{"compound": "rhombohedral SnAu5", "space_group": "R32", "system": "-4.5% (11-20) biaxial strain, out-of-plane dimension fixed", "method": "r2SCAN meta-GGA", "remark": "doubtful", "energy relative to the unstrained structure [meV atom⁻¹]": 77.77}
{"compound": "tetragonal Ag8Ta", "space_group": "I4/mmm", "method": "GFN1-xTB (tight binding)", "atomic volume [Å³ per atom]": 18.1}
{"compound": "InAt", "space_group": "Fm-3m", "method": "LMBJ", "computed Eg (direct) [eV]": 1.299}
{"compound": "tetragonal Pb3PdSr", "space_group": "I4mm", "method": "r2SCAN+rVV10+SOC", "enthalpy of formation [eV per atom]": -0.46}
{"compound": "monoclinic C4H9NO4Se", "space_group": "Pc", "method": "HISS", "remark": "doubtful", "electron effective mass [m_e]": 2.11}
{"compound": "tetragonal Ca2KCsAs2", "space_group": "P4mm", "method": "DFT (PBEsol)", "atomic volume [Å³ per atom]": 34.4}
{"compound": "tetragonal Au3Pd4Cr", "space_group": "I4/mmm", "system": "ferromagnetic (110) planes stacked antiferromagnetically", "method": "DFT (PBEsol)", "atomic volume [Å³ per atom]": 15.3}
{"compound": "trigonal Pt3TiS3Se5", "space_group": "P3m1", "method": "r2SCAN+D3(BJ)", "remark": "doubtful: the gap is so narrow that the bands may be crossed or inverted", "computed Eg (direct) [eV]": 0.368}